Simulation summary

## monoclinic ZnSiN₂ (P2₁/c)
DFT (LDA) results
mean electron mass: 0.39 electron masses

## SnSi2O6 (C222)
DFT-PBE results
mean electron mass: 0.63 electron masses